First-principles data

the reaction 2 CoCp2(g) + 5 Al(CH3)3(g) + 35/2 H2(g) → Co2Al5(s) + 10 C2H4(g) + 15 CH4(g) was studied in optB88-vdW//rev-vdW-DF2 (remark: this method missed its lab check, putting depositions too far uphill), where its ΔE<sub>elec</sub> of reaction equals -14.00 eV, its reaction free energy ΔG(T = 200 °C, p<sub>i</sub> = 1 bar for each gas) equals -11.39 eV, its reaction free energy ΔG(T = 300 °C, p<sub>i</sub> = 1 bar for each gas) equals -11.41 eV and its reaction free energy ΔG(T = 400 °C, p<sub>i</sub> = 1 bar for each gas) equals -11.34 eV. Within RPBE//rev-vdW-DF2, the reaction Rh(EtCp)(cod)(g) + 9/4 CH3OH(g) → Rh(s) + 15/2 C2H4(g) + 9/4 CO(g) (cod: 1,5-cyclooctadiene) (remark: this method missed its lab check, putting depositions too far uphill) is found to have a ΔE<sub>elec</sub> of reaction of 4.06 eV, a reaction free energy ΔG(T = 200 °C, p<sub>i</sub> = 1 bar for each gas) of -1.92 eV, a reaction free energy ΔG(T = 300 °C, p<sub>i</sub> = 1 bar for each gas) of -3.03 eV and a reaction free energy ΔG(T = 400 °C, p<sub>i</sub> = 1 bar for each gas) of -4.13 eV. the reaction Ru(acac)2(CO)2(g) + 6 NH3(g) → Ru(s) + 6 HCN(g) + 6 CO(g) + 13 H2(g) (acac: acetylacetonate) was studied in r²SCAN+rVV10//rev-vdW-DF2 (remark: this method missed its lab check, putting depositions too far uphill), where its ΔE<sub>elec</sub> of reaction equals 23.74 eV, its reaction free energy ΔG(T = 200 °C, p<sub>i</sub> = 1 bar for each gas) equals 8.45 eV, its reaction free energy ΔG(T = 300 °C, p<sub>i</sub> = 1 bar for each gas) equals 5.97 eV and its reaction free energy ΔG(T = 400 °C, p<sub>i</sub> = 1 bar for each gas) equals 3.47 eV. the reaction Ti(CH3)Cl3(g) + 21/2 SiH2Cl2(g) → TiSi2(s) + SiCl3CH3(g) + 6 SiHCl3(g) + 3/2 SiCl2(g) + 15/2 H2(g) was studied in r²SCAN+rVV10//rev-vdW-DF2 (remark: this method missed its lab check, putting depositions too far uphill), where its ΔE<sub>elec</sub> of reaction equals 1.01 eV, its reaction free energy ΔG(T = 200 °C, p<sub>i</sub> = 1 bar for each gas) equals -1.16 eV, its reaction free energy ΔG(T = 300 °C, p<sub>i</sub> = 1 bar for each gas) equals -1.54 eV and its reaction free energy ΔG(T = 400 °C, p<sub>i</sub> = 1 bar for each gas) equals -1.94 eV. the reaction 2 TaCl5(g) + 6 [Al(CH3)2Cl]2(g) → Ta2Al(s) + 11 Al(CH3)Cl2(g) + 13 CH3(g) was studied in rev-vdW-DF2 (remark: this method missed its lab check, putting depositions too far uphill), where its ΔE<sub>elec</sub> of reaction equals 28.29 eV, its reaction free energy ΔG(T = 200 °C, p<sub>i</sub> = 1 bar for each gas) equals 14.85 eV, its reaction free energy ΔG(T = 300 °C, p<sub>i</sub> = 1 bar for each gas) equals 12.40 eV and its reaction free energy ΔG(T = 400 °C, p<sub>i</sub> = 1 bar for each gas) equals 9.97 eV. Within r²SCAN+rVV10//rev-vdW-DF2, the reaction 4 Al(C2H5)3(g) + 2 Ti(CH3)Cl3(g) → TiAl2(s) + 2 Al(C2H5)2Cl(g) + TiCl4(g) + 9 C2H2(g) + 14 H2(g) (remark: this method missed its lab check, putting depositions too far uphill) is found to have a ΔE<sub>elec</sub> of reaction of 28.51 eV, a reaction free energy ΔG(T = 200 °C, p<sub>i</sub> = 1 bar for each gas) of 13.16 eV, a reaction free energy ΔG(T = 300 °C, p<sub>i</sub> = 1 bar for each gas) of 10.64 eV and a reaction free energy ΔG(T = 400 °C, p<sub>i</sub> = 1 bar for each gas) of 8.09 eV. the reaction Al(CH3CH(CH2)CH3)3(g) + Rh(acac)(CO)2(g) → RhAl(s) + CH3CCC(CH3)O(g) + 3 CH3C(CH2)CH3(g) + 2 CO(g) + H2(g) + H2O(g) (acac: acetylacetonate) was studied in r²SCAN+rVV10//rev-vdW-DF2 (remark: this method missed its lab check, putting depositions too far uphill), where its ΔE<sub>elec</sub> of reaction equals 3.49 eV, its reaction free energy ΔG(T = 200 °C, p<sub>i</sub> = 1 bar for each gas) equals -1.51 eV, its reaction free energy ΔG(T = 300 °C, p<sub>i</sub> = 1 bar for each gas) equals -2.44 eV and its reaction free energy ΔG(T = 400 °C, p<sub>i</sub> = 1 bar for each gas) equals -3.36 eV. the reaction IrCl(CO)3(g) + 1/4 [AlH(CH3)2]2(g) → Ir(s) + 1/2 Al(CH3)Cl2(g) + 3 CO(g) + 1/2 CH4(g) was studied in rev-vdW-DF2 (remark: this method missed its lab check, putting depositions too far uphill), where its ΔE<sub>elec</sub> of reaction equals 0.66 eV, its reaction free energy ΔG(T = 200 °C, p<sub>i</sub> = 1 bar for each gas) equals -1.23 eV, its reaction free energy ΔG(T = 300 °C, p<sub>i</sub> = 1 bar for each gas) equals -1.60 eV and its reaction free energy ΔG(T = 400 °C, p<sub>i</sub> = 1 bar for each gas) equals -1.96 eV. Within rev-vdW-DF2, the reaction Co(EtCp)2(g) + 3 AlH(CH3)2(g) → CoAl(s) + 2 Al(CH3)3(g) + 7/2 CH2CHCCH(g) + 7/2 H2(g) (remark: this method missed its lab check, putting depositions too far uphill) is found to have a ΔE<sub>elec</sub> of reaction of 7.05 eV, a reaction free energy ΔG(T = 200 °C, p<sub>i</sub> = 1 bar for each gas) of 2.70 eV, a reaction free energy ΔG(T = 300 °C, p<sub>i</sub> = 1 bar for each gas) of 1.92 eV and a reaction free energy ΔG(T = 400 °C, p<sub>i</sub> = 1 bar for each gas) of 1.14 eV. the reaction Ti(N(CH3)2)2Cl2(g) + 13 AlH(CH3)2(g) → Al3Ti(s) + 2 Al(N(CH3)2)(CH3)2(g) + 6 Al(CH3)3(g) + 2 Al(CH3)2Cl(g) + 13/2 H2(g) was studied in r²SCAN+rVV10//rev-vdW-DF2 (remark: this method missed its lab check, putting depositions too far uphill), where its ΔE<sub>elec</sub> of reaction equals -7.57 eV, its reaction free energy ΔG(T = 200 °C, p<sub>i</sub> = 1 bar for each gas) equals -7.36 eV, its reaction free energy ΔG(T = 300 °C, p<sub>i</sub> = 1 bar for each gas) equals -7.38 eV and its reaction free energy ΔG(T = 400 °C, p<sub>i</sub> = 1 bar for each gas) equals -7.39 eV. Within r²SCAN+rVV10//rev-vdW-DF2, the reaction MoCl5(g) → Mo(s) + 5/2 Cl2(g) (remark: this method missed its lab check, putting depositions too far uphill) is found to have a ΔE<sub>elec</sub> of reaction of 5.58 eV, a reaction free energy ΔG(T = 200 °C, p<sub>i</sub> = 1 bar for each gas) of 4.69 eV, a reaction free energy ΔG(T = 300 °C, p<sub>i</sub> = 1 bar for each gas) of 4.52 eV and a reaction free energy ΔG(T = 400 °C, p<sub>i</sub> = 1 bar for each gas) of 4.35 eV. Within r²SCAN+rVV10//rev-vdW-DF2, the reaction Sc(N(CH3)2)3(g) + 3/2 [AlI3]2(g) + 3 H2(g) → Al3Sc(s) + 3 HCN(g) + 3 CH4(g) + 9 HI(g) (remark: this method missed its lab check, putting depositions too far uphill) is found to have a ΔE<sub>elec</sub> of reaction of 13.48 eV, a reaction free energy ΔG(T = 200 °C, p<sub>i</sub> = 1 bar for each gas) of 6.05 eV, a reaction free energy ΔG(T = 300 °C, p<sub>i</sub> = 1 bar for each gas) of 4.71 eV and a reaction free energy ΔG(T = 400 °C, p<sub>i</sub> = 1 bar for each gas) of 3.39 eV. Within optB88-vdW//rev-vdW-DF2, the reaction 2 RuCl4(g) + 7 SiH4(g) → Ru2Si3(s) + 4 SiCl2(g) + 14 H2(g) (remark: this method missed its lab check, putting depositions too far uphill) is found to have a ΔE<sub>elec</sub> of reaction of -7.39 eV, a reaction free energy ΔG(T = 200 °C, p<sub>i</sub> = 1 bar for each gas) of -12.85 eV, a reaction free energy ΔG(T = 300 °C, p<sub>i</sub> = 1 bar for each gas) of -13.87 eV and a reaction free energy ΔG(T = 400 °C, p<sub>i</sub> = 1 bar for each gas) of -14.91 eV. the reaction 5/8 WSi2(s) + WCl5(g) → 13/8 W(s) + 5/4 SiCl4(g) was studied in optB88-vdW//rev-vdW-DF2 (remark: this method missed its lab check, putting depositions too far uphill), where its ΔE<sub>elec</sub> of reaction equals -2.42 eV, its reaction free energy ΔG(T = 200 °C, p<sub>i</sub> = 1 bar for each gas) equals -2.46 eV, its reaction free energy ΔG(T = 300 °C, p<sub>i</sub> = 1 bar for each gas) equals -2.46 eV and its reaction free energy ΔG(T = 400 °C, p<sub>i</sub> = 1 bar for each gas) equals -2.47 eV. the reaction Cu(hfac)2(g) + 2 [Al(N(CH3)2)3]2(g) + 4 H2(g) → CuAl2(s) + 2 Al(N(CH3)2)2(hfac)(g) + 8 HN(CH3)2(g) (hfac: hexafluoroacetylacetonate) was studied in r²SCAN+rVV10//rev-vdW-DF2 (remark: this method missed its lab check, putting depositions too far uphill), where its ΔE<sub>elec</sub> of reaction equals 0.71 eV, its reaction free energy ΔG(T = 200 °C, p<sub>i</sub> = 1 bar for each gas) equals -2.12 eV, its reaction free energy ΔG(T = 300 °C, p<sub>i</sub> = 1 bar for each gas) equals -2.82 eV and its reaction free energy ΔG(T = 400 °C, p<sub>i</sub> = 1 bar for each gas) equals -3.50 eV. Within rev-vdW-DF2, the reaction Pt(PF3)4(g) + 1/3 Si3H8(g) → PtSi(s) + 4 PF3(g) + 4/3 H2(g) (remark: this method missed its lab check, putting depositions too far uphill) is found to have a ΔE<sub>elec</sub> of reaction of 0.10 eV, a reaction free energy ΔG(T = 200 °C, p<sub>i</sub> = 1 bar for each gas) of -2.93 eV, a reaction free energy ΔG(T = 300 °C, p<sub>i</sub> = 1 bar for each gas) of -3.49 eV and a reaction free energy ΔG(T = 400 °C, p<sub>i</sub> = 1 bar for each gas) of -4.05 eV. the reaction Ta(CH3O)5(g) + 4 SiH3Cl(g) → TaSi2(s) + 2 SiCl2(g) + 5 CO(g) + 27/2 H2(g) was studied in rev-vdW-DF2 (remark: this method missed its lab check, putting depositions too far uphill), where its ΔE<sub>elec</sub> of reaction equals 12.58 eV, its reaction free energy ΔG(T = 200 °C, p<sub>i</sub> = 1 bar for each gas) equals 1.14 eV, its reaction free energy ΔG(T = 300 °C, p<sub>i</sub> = 1 bar for each gas) equals -0.79 eV and its reaction free energy ΔG(T = 400 °C, p<sub>i</sub> = 1 bar for each gas) equals -2.75 eV. Within optB88-vdW//rev-vdW-DF2, the reaction 5 Nb(CH3)3Cl2(g) + 3/2 Si2Cl6(g) + 17 H2(g) → Nb5Si3(s) + 15 CH4(g) + 19 HCl(g) (remark: this method missed its lab check, putting depositions too far uphill) is found to have a ΔE<sub>elec</sub> of reaction of -2.98 eV, a reaction free energy ΔG(T = 200 °C, p<sub>i</sub> = 1 bar for each gas) of -7.59 eV, a reaction free energy ΔG(T = 300 °C, p<sub>i</sub> = 1 bar for each gas) of -8.79 eV and a reaction free energy ΔG(T = 400 °C, p<sub>i</sub> = 1 bar for each gas) of -9.92 eV. the reaction 3 RhCl(PF3)2(g) + 11 SiH2I2(g) → Rh3Si4(s) + 11/2 SiI4(g) + 6 PF3(g) + 3/2 SiCl2(g) + 11 H2(g) was studied in rev-vdW-DF2 (remark: this method missed its lab check, putting depositions too far uphill), where its ΔE<sub>elec</sub> of reaction equals -6.26 eV, its reaction free energy ΔG(T = 200 °C, p<sub>i</sub> = 1 bar for each gas) equals -11.85 eV, its reaction free energy ΔG(T = 300 °C, p<sub>i</sub> = 1 bar for each gas) equals -12.86 eV and its reaction free energy ΔG(T = 400 °C, p<sub>i</sub> = 1 bar for each gas) equals -13.88 eV. Within optB88-vdW//rev-vdW-DF2, the reaction NbCl5(g) + 11/2 SiHCl3(g) + H2(g) → NbSi2(s) + 7/2 SiCl4(g) + 15/2 HCl(g) (remark: this method missed its lab check, putting depositions too far uphill) is found to have a ΔE<sub>elec</sub> of reaction of 4.58 eV, a reaction free energy ΔG(T = 200 °C, p<sub>i</sub> = 1 bar for each gas) of 2.66 eV, a reaction free energy ΔG(T = 300 °C, p<sub>i</sub> = 1 bar for each gas) of 2.28 eV and a reaction free energy ΔG(T = 400 °C, p<sub>i</sub> = 1 bar for each gas) of 1.91 eV. the reaction 19/3 AlI3(g) + 5 NiCl2(g) → Ni5Al3(s) + 10/3 AlCl3(g) + 19/2 I2(g) was studied in r²SCAN+rVV10//rev-vdW-DF2 (remark: this method missed its lab check, putting depositions too far uphill), where its ΔE<sub>elec</sub> of reaction equals -1.30 eV, its reaction free energy ΔG(T = 200 °C, p<sub>i</sub> = 1 bar for each gas) equals -0.86 eV, its reaction free energy ΔG(T = 300 °C, p<sub>i</sub> = 1 bar for each gas) equals -0.76 eV and its reaction free energy ΔG(T = 400 °C, p<sub>i</sub> = 1 bar for each gas) equals -0.66 eV. the reaction 3 MoH2Cp2(g) + 4/3 SiH3Cl(g) → Mo3Si(s) + 1/3 SiCl4(g) + 6 CpH(g) + 2 H2(g) was studied in optB88-vdW//rev-vdW-DF2 (remark: this method missed its lab check, putting depositions too far uphill), where its ΔE<sub>elec</sub> of reaction equals -0.73 eV, its reaction free energy ΔG(T = 200 °C, p<sub>i</sub> = 1 bar for each gas) equals -3.54 eV, its reaction free energy ΔG(T = 300 °C, p<sub>i</sub> = 1 bar for each gas) equals -4.16 eV and its reaction free energy ΔG(T = 400 °C, p<sub>i</sub> = 1 bar for each gas) equals -4.76 eV. the reaction MoO2Br2(g) + 5/3 Si3H8(g) → MoSi2(s) + SiBr2(g) + 2 SiO(g) + 20/3 H2(g) was studied in optB88-vdW//rev-vdW-DF2 (remark: this method missed its lab check, putting depositions too far uphill), where its ΔE<sub>elec</sub> of reaction equals 1.46 eV, its reaction free energy ΔG(T = 200 °C, p<sub>i</sub> = 1 bar for each gas) equals -2.63 eV, its reaction free energy ΔG(T = 300 °C, p<sub>i</sub> = 1 bar for each gas) equals -3.40 eV and its reaction free energy ΔG(T = 400 °C, p<sub>i</sub> = 1 bar for each gas) equals -4.17 eV. the reaction Ni(PF3)4(g) + 1/2 Si2Cl6(g) + 3/2 H2(g) → NiSi(s) + 4 PF3(g) + 3 HCl(g) was studied in optB88-vdW//rev-vdW-DF2 (remark: this method missed its lab check, putting depositions too far uphill), where its ΔE<sub>elec</sub> of reaction equals 3.32 eV, its reaction free energy ΔG(T = 200 °C, p<sub>i</sub> = 1 bar for each gas) equals 0.08 eV, its reaction free energy ΔG(T = 300 °C, p<sub>i</sub> = 1 bar for each gas) equals -0.53 eV and its reaction free energy ΔG(T = 400 °C, p<sub>i</sub> = 1 bar for each gas) equals -1.13 eV. Within r²SCAN+rVV10//rev-vdW-DF2, the reaction Ta(CH3O)5(g) + 5 AlI3(g) → Ta(s) + 5 Al(CH3O)I2(g) + 5/2 I2(g) (remark: this method missed its lab check, putting depositions too far uphill) is found to have a ΔE<sub>elec</sub> of reaction of 4.96 eV, a reaction free energy ΔG(T = 200 °C, p<sub>i</sub> = 1 bar for each gas) of 3.71 eV, a reaction free energy ΔG(T = 300 °C, p<sub>i</sub> = 1 bar for each gas) of 3.45 eV and a reaction free energy ΔG(T = 400 °C, p<sub>i</sub> = 1 bar for each gas) of 3.20 eV. Within r²SCAN+rVV10//rev-vdW-DF2, the reaction Ti(CH3CH(CH3)O)4(g) + Al(CH3CH(CH2)CH3)3(g) → TiAl(s) + 47/16 CH3C(CH2)CH3(g) + 15/4 CH3CH(CH3)OH(g) + 1/4 CH3CHCH2(g) + 1/4 CO(g) (remark: this method missed its lab check, putting depositions too far uphill) is found to have a ΔE<sub>elec</sub> of reaction of 6.58 eV, a reaction free energy ΔG(T = 200 °C, p<sub>i</sub> = 1 bar for each gas) of 2.44 eV, a reaction free energy ΔG(T = 300 °C, p<sub>i</sub> = 1 bar for each gas) of 1.63 eV and a reaction free energy ΔG(T = 400 °C, p<sub>i</sub> = 1 bar for each gas) of 0.84 eV. the reaction Ru(acac)2(CO)2(g) + 8 AlH3(N(CH3)3)(g) → RuAl6(s) + 2 AlH2(acac)(g) + 8 N(CH3)3(g) + 2 CO(g) + 10 H2(g) (acac: acetylacetonate) was studied in rev-vdW-DF2 (remark: this method missed its lab check, putting depositions too far uphill), where its ΔE<sub>elec</sub> of reaction equals -2.50 eV, its reaction free energy ΔG(T = 200 °C, p<sub>i</sub> = 1 bar for each gas) equals -11.00 eV, its reaction free energy ΔG(T = 300 °C, p<sub>i</sub> = 1 bar for each gas) equals -12.62 eV and its reaction free energy ΔG(T = 400 °C, p<sub>i</sub> = 1 bar for each gas) equals -14.26 eV. Within rev-vdW-DF2, the reaction W(CO)<sub>6</sub>(g) + 2 SiH<sub>4</sub>(g) → WSi<sub>2</sub>(s) + 6 CO(g) + 4 H<sub>2</sub>(g) (remark: this method missed its lab check, putting depositions too far uphill) is found to have a ΔE<sub>elec</sub> of reaction of 3.61 eV, a reaction free energy ΔG(T = 200 °C, p<sub>i</sub> = 1 bar for each gas) of -1.15 eV, a reaction free energy ΔG(T = 300 °C, p<sub>i</sub> = 1 bar for each gas) of -2.05 eV and a reaction free energy ΔG(T = 400 °C, p<sub>i</sub> = 1 bar for each gas) of -2.95 eV. the reaction Ru(C6H6)(chd)(g) + AlCl3(g) + 1/2 H2(g) → RuAl(s) + 2 C6H6(g) + 3 HCl(g) (chd: 1,3-cyclohexadiene) was studied in optB88-vdW//rev-vdW-DF2 (remark: this method missed its lab check, putting depositions too far uphill), where its ΔE<sub>elec</sub> of reaction equals 0.81 eV, its reaction free energy ΔG(T = 200 °C, p<sub>i</sub> = 1 bar for each gas) equals -1.02 eV, its reaction free energy ΔG(T = 300 °C, p<sub>i</sub> = 1 bar for each gas) equals -1.36 eV and its reaction free energy ΔG(T = 400 °C, p<sub>i</sub> = 1 bar for each gas) equals -1.70 eV. the reaction 2 CoCp(CO)2(g) + SiCl4(g) + 3 H2(g) → Co2Si(s) + 2 CpH(g) + 4 CO(g) + 4 HCl(g) was studied in RPBE//rev-vdW-DF2 (remark: this method missed its lab check, putting depositions too far uphill), where its ΔE<sub>elec</sub> of reaction equals 4.52 eV, its reaction free energy ΔG(T = 200 °C, p<sub>i</sub> = 1 bar for each gas) equals 1.44 eV, its reaction free energy ΔG(T = 300 °C, p<sub>i</sub> = 1 bar for each gas) equals 0.82 eV and its reaction free energy ΔG(T = 400 °C, p<sub>i</sub> = 1 bar for each gas) equals 0.21 eV. the reaction 31 Ni(CH2CHCH2)Cp(g) + 12 SiCl4(g) + 55 H2(g) → Ni31Si12(s) + 31 CpH(g) + 31 CH3CHCH2(g) + 48 HCl(g) was studied in RPBE//rev-vdW-DF2 (remark: this method missed its lab check, putting depositions too far uphill), where its ΔE<sub>elec</sub> of reaction equals -20.81 eV, its reaction free energy ΔG(T = 200 °C, p<sub>i</sub> = 1 bar for each gas) equals -31.84 eV, its reaction free energy ΔG(T = 300 °C, p<sub>i</sub> = 1 bar for each gas) equals -35.18 eV and its reaction free energy ΔG(T = 400 °C, p<sub>i</sub> = 1 bar for each gas) equals -38.28 eV. Within rev-vdW-DF2, the reaction Ni(CH2CHCH2)Cp(g) + 2 SiH4(g) → NiSi2(s) + 4 C2H2(g) + 5 H2(g) (remark: this method missed its lab check, putting depositions too far uphill) is found to have a ΔE<sub>elec</sub> of reaction of 6.77 eV, a reaction free energy ΔG(T = 200 °C, p<sub>i</sub> = 1 bar for each gas) of 2.24 eV, a reaction free energy ΔG(T = 300 °C, p<sub>i</sub> = 1 bar for each gas) of 1.42 eV and a reaction free energy ΔG(T = 400 °C, p<sub>i</sub> = 1 bar for each gas) of 0.59 eV.